Crystal & Case & Functional & Remark & Result \\
\hline
gas-phase dissociative ionization e⁻ + Zr(allyl)Cl3 → ZrCl3 + allyl⁺ + 2 e⁻ & - & PBE0-D3(BJ)//ωB97X-D3(BJ) & not checked against measurements & reaction threshold energy from thermochemistry at 0 K 10.87 eV \\
rutile cell of 8 TiO2 formula units with 2 Ti replaced with Y and 1 O atom removed & most stable configuration found, (110)-oriented film coherently strained on MoO2, C2 symmetry, axes of the ideal rutile cell with a ≤ b, monodomain, 0 K, fixed strain & DFT (PBEsol) & the same calculation in r2SCAN+rVV10 missed its lab check; the rutile cell is partly reconstructed; functionals give different space groups; for one orientation of the dopants; undoped rutile TiO2 comes out much too soft & min. principal dielectric constant (static) 10.3; median eigenvalue of the static permittivity tensor ε_s 25.8; static relative permittivity ε_r (maximum principal value) 75.8 \\
gaseous MoO2I & name: iododioxomolybdenum & ωB97M-V//ωB97X-D3(BJ) & - & cation relaxation energy (E_relaxed − E_neutral geometry) -0.27 eV \\
O-site N dopant in amorphous InGaZnO (In/Ga/Zn = 1/2/1) & charge 0, with N bonded to Ga at 1.93 Å, Ga at 1.96 Å, Ga at 2.01 Å, Zn at 2.49 Å & DFT (r2SCAN) & a learned potential made the glass & net charge on that N (Bader partitioning) -1.21 e \\